First-principles data

At the DFT-HSE06 level, MgBeSi2As4 (I-42m) shows a theoretical smallest direct gap of 1.20 eV.